First-principles data

| compound | symmetry | theory | nearest neighbours (Cr–O) [Å] | nearest neighbours (Pu–O) [Å] | nearest neighbours (Sr–O) [Å] |
|---|---|---|---|---|---|
| Sr2CrPuO6 | P-1 | r2SCAN+U | 1.99 | 2.11 | 2.54 |